monoclinic Hf1 Mg2 N4 Sn1 (space group #10) by r2SCAN => electron density-of-states effective mass 0.70 m0, effective density of states in the conduction band at 300 K 1.5e+19 per cm³, E_CB2 − E_CB1 0.42 eV, hole mass 1.0 m0, mdh* 2.6 m0, effective valence band density of states (300 K) 1e+20 per cm³